Task: estimate the r2SCAN+rVV10 result for a T-phase (P42/nmc) Hf0.5Zr0.5O2 (101) film with 6 layers of metal ions and vacuum on both sides (indexed on a 3.6 × 3.6 × 5.2 Å cell, Hf and Zr in alternate planes, with 2 H2O taken up on each face, doped with 2 La for Hf and 1 O vacancy per 45 Å² cell, dopants in the second cation layer at the face with the higher vacuum level before doping) (remark: not checked against measurements; sensitive to the arrangement of H).
Answer: Δ(ΔE_vac) on doping (higher minus lower vacuum-level face of the undoped film) 0.61 eV

Q: What does r2SCAN+rVV10 give for a free-standing (-111) film of 6 cation layers cut from monoclinic (P21/c) HfO2 (bare, doped with 1 Be for Hf and 1 O vacancy per 44 Å² cell, dopants in the second cation layer) (remark: not checked against measurements; includes a move of the O vacancy to the surface)?
A: The vacuum-level step change ΔΔE_vac (doped minus undoped, dopant side minus opposite side) is -0.33 eV.

Q: What does PBEsol on r2SCAN+rVV10 geometries give for a T-phase (P42/nmc) HfO2 (101) film with 6 layers of metal ions and vacuum on both sides (indexed on a 3.6 × 3.6 × 5.2 Å cell, with 2 H2O taken up on each face, doped with 2 N for O and 1 O vacancy per 45 Å² cell, dopants in the middle layers) (remark: not checked against measurements; sensitive to the arrangement of H; its sign can depend on which middle layer the dopants took)?
A: The Δ(ΔE_vac) on doping (higher minus lower vacuum-level face of the undoped film) is 0.44 eV.

Q: What does PBEsol on r2SCAN+rVV10 geometries give for a substrate-free HfO2 film with a thickness of 6 cation layers, cut parallel to the (111) plane of the polar Pca21 crystal (P along c, +P face capped with 1 OH⁻ and −P face with 1 H⁺, 2 La substituting Hf plus 1 O vacancy per 45 Å² cell, dopants in the top cation layer of the −P face) (remark: not checked against measurements; includes a lasting rearrangement of the host; sensitive to the arrangement of H)?
A: The change in vacuum-level discontinuity on dopant incorporation (surface with positive polarization charge minus surface with negative polarization charge) is 0.65 eV.

Q: What does r2SCAN on r2SCAN+rVV10 geometries give for a substrate-free ZrO2 film with a thickness of 6 cation layers, cut parallel to the (111) plane of the polar Pca21 crystal (polar axis [001], 1×2 slab with 2 OH⁻ added to the positively poled face and 2 H⁺ to the negatively poled face, 2 Zr replaced by Y and 1 O removed per 92 Å² cell, Y in the outermost cation layer of the positively poled face) (remark: not checked against measurements; sensitive to the arrangement of H)?
A: The change in vacuum-level discontinuity on dopant incorporation (surface with positive polarization charge minus surface with negative polarization charge) is 0.02 eV.

Task: estimate the PBEsol on r2SCAN+rVV10 geometries result for a free-standing (001) film of 6 cation layers cut from polar orthorhombic (Pca21) ZrO2 (polar axis c, 1×2 cell, with 2 × (OH⁻ added on the positive face and H⁺ added on the negative face), doped with 1 Zn for Zr and 1 O vacancy per 53 Å² cell, dopants in the middle layers) (remark: not checked against measurements; the doped film is only metastable; includes a rearrangement of a face; sensitive to the arrangement of H; its sign can depend on which middle layer the dopants took).
Answer: change in vacuum-level discontinuity on dopant incorporation (surface with positive polarization charge minus surface with negative polarization charge) -1.42 eV

Task: estimate the PBEsol on r2SCAN+rVV10 geometries result for a free-standing (001) film of 6 cation layers cut from polar orthorhombic (Pca21) Hf0.5Zr0.5O2 (polar axis c, Hf and Zr in alternate planes, 1×2 cell, with 2 × (OH⁻ added on the positive face and H⁺ added on the negative face), doped with 2 Lu for Hf and 1 O vacancy per 53 Å² cell, dopants in the outermost cation layer at the polarization's positive face) (remark: not checked against measurements; includes a lasting rearrangement of the host; sensitive to the arrangement of H).
Answer: change in vacuum-level discontinuity on dopant incorporation (surface with positive polarization charge minus surface with negative polarization charge) 0.44 eV

Task: estimate the LDA on r2SCAN+rVV10 geometries result for a substrate-free ZrO2 film with a thickness of 6 cation layers, cut parallel to the (001) plane of the polar Pca21 crystal (c-axis polarization, (1×2) surface cell, passivated with 2 OH⁻ at the positive polar face and 2 H⁺ at the negative polar face, 1 Al on Zr sites plus 1 F on O sites in a 53 Å² cell, dopants mid-film) (remark: not checked against measurements; includes a rearrangement of a face; sensitive to the arrangement of H; its sign can depend on which middle layer the dopants took).
Answer: change in vacuum-level discontinuity on dopant incorporation (surface with positive polarization charge minus surface with negative polarization charge) -1.43 eV

Task: estimate the LDA on r2SCAN+rVV10 geometries result for a substrate-free Hf0.5Zr0.5O2 film with a thickness of 6 cation layers, cut parallel to the (100) plane of the polar Pca21 crystal (P along the c axis, layer-ordered Hf/Zr with one cation species per plane, (1×2) in-plane cell, bare surfaces, 2 In on Hf sites and 1 O vacancy per 51 Å², dopants at the film centre) (remark: not checked against measurements; the doped film is only metastable; includes a rearrangement of a face; its sign can depend on which middle layer the dopants took).
Answer: Δ(ΔE_vac) on doping (higher minus lower vacuum-level face of the undoped film) -0.33 eV

Q: What does r2SCAN on r2SCAN+rVV10 geometries give for a free-standing (001) film of 6 cation layers cut from polar orthorhombic (Pca21) Hf0.5Zr0.5O2 (polar axis c, Hf and Zr in alternate planes, 1×2 cell, with 2 × (OH⁻ added on the positive face and H⁺ added on the negative face), doped with 1 Y for Hf and 1 interstitial H per 53 Å² cell, dopants in the outermost cation layer at the polarization's positive face) (remark: not checked against measurements; includes a lasting rearrangement of the host; sensitive to the arrangement of H)?
A: The change in vacuum-level discontinuity on dopant incorporation (surface with positive polarization charge minus surface with negative polarization charge) is -0.52 eV.

Q: What does r2SCAN on r2SCAN+rVV10 geometries give for a substrate-free Hf0.5Zr0.5O2 film with a thickness of 6 cation layers, cut parallel to the (001) plane of the polar Pca21 crystal (polar axis c, Hf and Zr in alternate planes, 1×2 cell, with 2 × (OH⁻ added on the positive face and H⁺ added on the negative face), doped with 1 N for O and 1 F for O per 53 Å² cell, dopants in the middle layers) (remark: not checked against measurements; sensitive to the arrangement of H; its sign can depend on which middle layer the dopants took)?
A: The change in vacuum-level discontinuity on dopant incorporation (surface with positive polarization charge minus surface with negative polarization charge) is -0.25 eV.

Q: What does r2SCAN+rVV10 give for a substrate-free HfO2 film with a thickness of 6 cation layers, cut parallel to the (111) plane of the polar Pca21 crystal (P along c, +P face capped with 1 OH⁻ and −P face with 1 H⁺, 2 Gd substituting Hf plus 1 O vacancy per 45 Å² cell, dopants in the top cation layer of the −P face) (remark: not checked against measurements; includes a lasting rearrangement of the host; sensitive to the arrangement of H)?
A: The change in vacuum-level discontinuity on dopant incorporation (surface with positive polarization charge minus surface with negative polarization charge) is 1.00 eV.

Task: estimate the PBEsol on r2SCAN+rVV10 geometries result for a free-standing (001) film of 6 cation layers cut from polar orthorhombic (Pca21) ZrO2 (polar axis c, 1×2 cell, with 2 × (OH⁻ added on the positive face and H⁺ added on the negative face), doped with 2 Gd for Zr and 1 O vacancy per 53 Å² cell, dopants in the middle layers) (remark: not checked against measurements; the doped film is only metastable; includes a rearrangement of a face; sensitive to the arrangement of H; its sign can depend on which middle layer the dopants took).
Answer: change in vacuum-level discontinuity on dopant incorporation (surface with positive polarization charge minus surface with negative polarization charge) -1.32 eV

Task: estimate the r2SCAN+rVV10 result for the 7-cation-layer free-standing (0001) slab of hexagonal wurtzite ZnO (P63mc) (2×2 cell, 2 pairs of OH⁻ (+ face) and H⁺ (− face), 1 Zn → Be per 36 Å² cell, dopants in the outermost cation plane at the + face) (remark: not checked against measurements; sensitive to the arrangement of H).
Answer: change in vacuum-level discontinuity on dopant incorporation (surface with positive polarization charge minus surface with negative polarization charge) 0.98 eV